Simulation summary

| crystal | case | method | remark | radial force constant k_r between Au and each of its 3 nearest Si neighbours [eV/Å²] | radial force constant k_r between Au and each of its 3 nearest Ge neighbours [eV/Å²] |
|---|---|---|---|---|---|
| zincblende Ge0.5Si0.5 | Au interstitial (Au(i)), ordered model, q = +1 | r2SCAN meta-GGA | rough, as an atom is too loosely held to be harmonic | 5.4 | 5.4 |